DFT results

| Compound | Space group | Method | Remark | Result |
|---|---|---|---|---|
| monoclinic PbYF5 | No. 15 | r²SCAN | - | r2SCAN band gap without spin-orbit coupling 5.66 eV |
| hexagonal CaAgP | No. 189 | r²SCAN | - | Bader partial charge averaged over Ca sites 1.41 e; Bader partial charge averaged over Ag sites -0.08 e; Bader partial charge averaged over P sites -1.33 e |
| orthorhombic SrMgAg | No. 62 | r²SCAN | - | shear modulus G 14.8 GPa; Young's modulus (Y) 38.9 GPa; transverse contraction ratio 0.31; mass density 4.37 g/cm^3; K 34.5 GPa; AU 0.74 |
| tetragonal Ba5PbI4 | No. 87 | r2SCAN+rVV10 | - | 5p orbital population per Ba atom (occupied states) 6.0; mean energy of the filled barium 5p states measured from the Fermi level -15.02 eV; 6s orbital population per Pb atom (occupied states) 1.8; mean energy of the filled lead 6s states measured from the Fermi level -8.12 eV; 6p orbital population per Pb atom (occupied states) 4.5; mean energy of the filled lead 6p states measured from the Fermi level -1.22 eV |
| C15H9NO3 | P-1 | r2SCAN+rVV10 | - | calculated Eg 2.47 eV |
| trigonal Sr3O(OH)4 | No. 164 | r2SCAN+rVV10 | - | formation enthalpy -2.14 eV/atom |
| trigonal SrYAu2Zn2 | No. 164 | r²SCAN | - | Au–Zn nearest-neighbor distance 2.62 Å; Y–Au nearest-neighbor distance 3.08 Å; Sr–Zn nearest-neighbor distance 3.42 Å |
| cubic NiAuBi | No. 216 | r²SCAN | - | ħω_p 6.28 eV; rms Fermi velocity ⟨v_F²⟩^(1/2) 8.37 ×10⁵ m/s; electrical resistivity times electron MFP 10.5 ×10⁻¹⁶ Ω m² |
| monoclinic MnSb2O6Se | No. 15 | r2SCAN+U | - | bulk-to-shear modulus ratio 1.77; vl 3.48 km s⁻¹; speed of sound (transverse waves) 1.97 km s⁻¹; average sound speed v_avg 2.19 km s⁻¹; Debye temperature TD 264 K; minimum lattice thermal conductivity κ_min 0.68 W/(m·K) |
| tetragonal Y2CoPd | No. 123 | r²SCAN | metallic, and in good metals electrons carry most of the heat | bulk-to-shear modulus ratio 2.03; vl 4.53 km s⁻¹; speed of sound (transverse waves) 2.47 km s⁻¹; average sound speed v_avg 2.76 km s⁻¹; Debye temperature TD 300 K; minimum lattice thermal conductivity κ_min 0.70 W/(m·K) |
| monoclinic YPd2Au8 | No. 12 | r²SCAN | - | real part of the dielectric constant at a wavelength of 633 nm -6.4; ε″(633 nm) 18 |
| Sr2CaAu | Cmcm | r²SCAN | - | 5d orbital population per Au atom (occupied states) 9.9; mean energy of the filled gold 5d states measured from the Fermi level -4.73 eV |